Q: What does r2SCAN meta-GGA give for Pd3O2(P2O7) (C2/m)?
A: The density is 3.97 g/cm³, the cohesive energy is 4.49 eV/atom and the states at Fermi level is 0.188 per eV per atom.